Calculated properties

At the ωB97X-D3(BJ) level, the gas-phase ligand exchange Pt(CH3)3Cp + AlH3 → PtH(CH3)3 + AlH2Cp (remark: a species has a lower, rearranged form) shows a distance between the newly bonded Pt and H atoms in the first product of 1.64 Å, a Mayer bond order of the first product's new platinum–hydrogen bond of 0.82 and a partial atomic charge (Hirshfeld) on Pt in product 1 of 0.46 e.
At the ωB97X-D3(BJ) level, the gas-phase formation of PtH(CH3)(CO)2 and BH2CH3 from Pt(CH3)2(CO)2 and BH3 via ligand exchange shows a distance between the newly bonded Pt and H atoms in the first product of 1.60 Å, a Mayer bond order of the first product's new platinum–hydrogen bond of 0.85, a partial atomic charge (Hirshfeld) on Pt in product 1 of 0.19 e, a length of the new boron–carbon bond in the second reaction product of 1.56 Å, a Mayer bond order (MBO) of the newly formed B–C bond in the second product of 1.16 and a Hirshfeld charge on B in the second product of 0.18 e.
At the ωB97X-D3(BJ) level, the gas-phase ligand exchange Pt(MeCp)(CH3)3 + AlH(CH3)2 → PtH(MeCp)(CH3)2 + Al(CH3)3 shows a distance between the newly bonded Pt and H atoms in the first product of 1.54 Å, a Mayer bond order of the first product's new platinum–hydrogen bond of 0.87, a partial atomic charge (Hirshfeld) on Pt in product 1 of 0.41 e, a length of the new aluminum–carbon bond in the second reaction product of 1.96 Å, a Mayer bond order (MBO) of the newly formed Al–C bond in the second product of 1.05 and a Hirshfeld charge on Al in the second product of 0.59 e.
At the ωB97X-D3(BJ) level, the gas-phase formation of PtHCl(CO)2 and BH2Cl from PtCl2(CO)2 and BH3 via ligand exchange shows a distance between the newly bonded Pt and H atoms in the first product of 1.58 Å, a Mayer bond order of the first product's new platinum–hydrogen bond of 0.85 and a partial atomic charge (Hirshfeld) on Pt in product 1 of 0.22 e.